Computed values

With DFT-HSE06, we obtain for As replacing N in wurtzite gallium nitride (charge +1, spin 1/2, about C1 symmetry, nucleus: Ga with 3 N at 1.91 to 1.93 Å and 1 As at 2.31 Å, 2.31 Å from the atom with the most spin) (remark: the isotropic part lacks core polarization) an isotropic ⁶⁹Ga hyperfine coupling a of -65.7 MHz and an axial ⁶⁹Ga hyperfine coupling b (A∥ = a + 2b) of 15.0 MHz.